First-principles data

With r2SCAN, we obtain for Y3NiHfN5 [C2/m] a density of 7.52 g/cm³, an energy above competing phases of 42 meV/atom and a cohesive energy of 6.31 eV/atom.
Calculations on CaNiAu₅As₃ [Pm] with r2SCAN yield a density of 11.68 g/cm³, an energy above competing phases of 59 meV/atom, a cohesive energy of 3.57 eV/atom and a states at Fermi level of 0.30 per eV per atom.
With r2SCAN, we obtain for CsSr₄YAs₄ [P2₁/c] a density of 4.35 g/cm³, an energy above competing phases of 111 meV/atom and a cohesive energy of 3.57 eV/atom.
With r2SCAN+rVV10, we obtain for B₂H₂F₈ [C2/m] a density of 2.10 g/cm³ and a cohesive energy of 4.51 eV/atom.
Calculations on MoGa₂B [P-1] with r2SCAN yield a density of 7.47 g/cm³, an energy above competing phases of 157 meV/atom, a cohesive energy of 4.50 eV/atom and a states at Fermi level of 0.29 per eV per atom.
With r2SCAN, we obtain for Zr2CrAg [P4mm] a density of 7.46 g/cm³, an energy above competing phases of 125 meV/atom, a cohesive energy of 4.38 eV/atom and a states at Fermi level of 0.74 per eV per atom.
Calculations on MnB2 [P6/mmm] with revTPSS yield a density of 5.66 g/cm³ and a states at Fermi level of 0.14 per eV per atom. When it is measured, the density is 5.3 g/cm³.
With r2SCAN+rVV10, we obtain for V₂OS₃ [C2/m] a density of 3.53 g/cm³, an energy above competing phases of 113 meV/atom, a cohesive energy of 5.02 eV/atom and a states at Fermi level of 0.42 per eV per atom.
With r2SCAN, we obtain for Bi₂O₃ [R3] a density of 8.14 g/cm³ and a cohesive energy of 3.75 eV/atom. When Bi2O3 (monoclinic, P21/c) is measured, the cohesive energy is 3.573 eV per atom (0 K). When Bi2O3 (α (bismite), P21/c) is measured, the density is 9.37 g/cm³ (calculated from unit cell, X-ray density).
With r2SCAN+rVV10, we obtain for HfWO₅ [Cc] a density of 8.75 g/cm³, an energy above competing phases of 50 meV/atom and a cohesive energy of 7.13 eV/atom.
Calculations on BiCoGeO₅ [Pm] with r2SCAN+U+rVV10 yield a density of 7.47 g/cm³ and an energy above competing phases of 135 meV/atom.
Calculations on Ir2SnGe [Pmmn] with r2SCAN yield a density of 13.64 g/cm³, an energy above competing phases of 7 meV/atom, a cohesive energy of 5.66 eV/atom and a states at Fermi level of 0.28 per eV per atom.